With r2SCAN+rVV10, we obtain for octafluorocyclobutane adsorbed on α-cristobalite SiO2(101) with 4.9 single silanols per nm² (coverage 0.61 × 10¹⁴ cm⁻², molecular state) a smallest interatomic distance between non-bonded adsorbate F and surface Si atoms of 3.27 angstrom. Calculations on SiF₄ on bare, buckled-dimer Si₀.₅Ge₀.₅(100) with p(2×2) periodicity (coverage 0.82 × 10¹⁴ cm⁻², molecular state) with r2SCAN+rVV10 (remark: one random arrangement of the alloy; at best metastable, as a reacted form is lower in r2SCAN+rVV10) yield a smallest interatomic distance between non-bonded adsorbate F and surface Si atoms of 3.27 angstrom and a maximum change in Si–F bond length upon adsorption of 0.006 angstrom.